At the rSCAN level, an atomically thin sheet of WSe2 shows a frequency of the lowest Γ-point optical mode (negative values denote imaginary frequencies) of 174.1 cm⁻¹.
According to GGA-PBE, ZrTaSi2 [R-3m] has a frequency of the lowest Γ-point optical mode (negative values denote imaginary frequencies) of 135.9 cm⁻¹.
At the PET-OMat-S (machine-learned potential) level, Ba2ZrTiO6 [Fm-3m] (+2% biaxial strain in the (001) plane) shows a frequency of the lowest Γ-point optical mode (negative values denote imaginary frequencies) of -173.5 cm⁻¹.
At the PET-MAD-S 1.6 (machine-learned potential) level, R8 Si [R-3] shows a frequency of the lowest Γ-point optical mode (negative values denote imaginary frequencies) of 142.8 cm⁻¹.
At the PET-OMat-S (machine-learned potential) level, Cd7Al [P4/mmm] shows a frequency of the lowest Γ-point optical mode (negative values denote imaginary frequencies) of 29.52 cm⁻¹.
At the GGA-PBEsol level, CoAgSn2 [P-3m1] shows a frequency of the lowest Γ-point optical mode (negative values denote imaginary frequencies) of 112.7 cm⁻¹.
According to PET-OMat-S (machine-learned potential), TiRuIrAl [P4mm] ([110] axis strained uniaxially by -1%) has a frequency of the lowest Γ-point optical mode (negative values denote imaginary frequencies) of 136.1 cm⁻¹.
At the LDA level, 1T-PtSe2 [P-3m1] (with the lattice vectors of PtS2) (remark: doubtful: it relaxed to a cell whose proportions differ from the given one's by over 8%) shows a frequency of the lowest Γ-point optical mode (negative values denote imaginary frequencies) of 188.9 cm⁻¹.
According to PET-MAD-S 1.6 (machine-learned potential), Na2AgBi3S6 [C2/m] has a frequency of the lowest Γ-point optical mode (negative values denote imaginary frequencies) of 29.53 cm⁻¹.
According to PET-OMat-S (machine-learned potential), zinc-blende BP [F-43m] (+1.5% biaxial strain in the (001) plane) has a frequency of the lowest Γ-point optical mode (negative values denote imaginary frequencies) of 781.3 cm⁻¹.
At the GGA-PBE level, LaLi2In [Fm-3m] (external pressure of 0.5 GPa) shows a frequency of the lowest Γ-point optical mode (negative values denote imaginary frequencies) of 96.03 cm⁻¹.
According to SevenNet-l3i5 (machine-learned potential), Tl3B2Ta2NbO12 [Amm2] has a frequency of the lowest Γ-point optical mode (negative values denote imaginary frequencies) of -133.9 cm⁻¹.
At the PET-OMAD-S (machine-learned potential) level, ordered Ta0.5Nb0.5P [P-6m2] shows a frequency of the lowest Γ-point optical mode (negative values denote imaginary frequencies) of 141.2 cm⁻¹.
According to LDA, ordered Rb0.5Na0.5PbI3 [P4/mmm] has a frequency of the lowest Γ-point optical mode (negative values denote imaginary frequencies) of -79.81 cm⁻¹.
At the SevenNet-0 (machine-learned potential) level, Cu3TeS3Cl [R3m] (-1.6% biaxial strain in the (0001) plane) shows a frequency of the lowest Γ-point optical mode (negative values denote imaginary frequencies) of 46.53 cm⁻¹.
At the GGA-PBE level, TiAl [P-6m2] (ε_biax = +1.6% in the (11-20) plane, all other strains zero) shows a frequency of the lowest Γ-point optical mode (negative values denote imaginary frequencies) of 165.2 cm⁻¹.
According to PET-OMAD-S (machine-learned potential), ZrPt3Si3Ge [Pm] has a frequency of the lowest Γ-point optical mode (negative values denote imaginary frequencies) of 35.60 cm⁻¹.
According to vdW-DF-cx, antifluorite Mg2Sn [Fm-3m] has a frequency of the lowest Γ-point optical mode (negative values denote imaginary frequencies) of 182.2 cm⁻¹.
At the rSCAN level, SnSi3 [P3m1] shows a frequency of the lowest Γ-point optical mode (negative values denote imaginary frequencies) of 75.70 cm⁻¹.
At the MACE-MPA-0 (machine-learned potential) level, KLaRu2O6 [P4/mmm] shows a frequency of the lowest Γ-point optical mode (negative values denote imaginary frequencies) of 40.86 cm⁻¹.
At the MACE-MPA-0 (machine-learned potential) level, CoCdZn2O4 [Pm] shows a frequency of the lowest Γ-point optical mode (negative values denote imaginary frequencies) of 64.00 cm⁻¹.
At the MACE-MPA-0 (machine-learned potential) level, ThHf2O6 [C2/m] shows a frequency of the lowest Γ-point optical mode (negative values denote imaginary frequencies) of 83.00 cm⁻¹.
At the SevenNet-l3i5 (machine-learned potential) level, TiSiO4 [Cmmm] shows a frequency of the lowest Γ-point optical mode (negative values denote imaginary frequencies) of 143.3 cm⁻¹.
According to optB88-vdW, 2H-CuAlO2 [P63/mmc] has a frequency of the lowest Γ-point optical mode (negative values denote imaginary frequencies) of 73.58 cm⁻¹.
According to Stillinger-Weber (force field), ordered Cd0.5Zn0.5S0.5Se0.5 [P3m1] has a frequency of the lowest Γ-point optical mode (negative values denote imaginary frequencies) of 89.44 cm⁻¹.
At the LDA level, an atomically thin sheet of BiSbSe3 shows a frequency of the lowest Γ-point optical mode (negative values denote imaginary frequencies) of 49.06 cm⁻¹.
At the GGA-PBE level, ZnPdO2 [Pmna] shows a frequency of the lowest Γ-point optical mode (negative values denote imaginary frequencies) of -36.80 cm⁻¹.
According to MACE-MPA-0 (machine-learned potential), Ge2Sn3O10 [Cmmm] has a frequency of the lowest Γ-point optical mode (negative values denote imaginary frequencies) of 74.06 cm⁻¹.
At the EAM (force field) level, L12 Pt3Ag (biaxial ε∥ = +0.5%, (110) plane) shows a frequency of the lowest Γ-point optical mode (negative values denote imaginary frequencies) of 100.2 cm⁻¹.
According to GGA-PBE, Te-I (uniaxial ε_[0001] = +3.6%, ε⊥ = 0) has a frequency of the lowest Γ-point optical mode (negative values denote imaginary frequencies) of 75.62 cm⁻¹.
At the GGA-PBE level, wurtzite AlSb (ε_biax = +2.4% in the (0001) plane, all other strains zero) shows a frequency of the lowest Γ-point optical mode (negative values denote imaginary frequencies) of 49.10 cm⁻¹.
At the GGA-PBEsol level, an atomically thin sheet of MoTe2 (in-plane εxx = εyy = +1%) shows a frequency of the lowest Γ-point optical mode (negative values denote imaginary frequencies) of 117.5 cm⁻¹.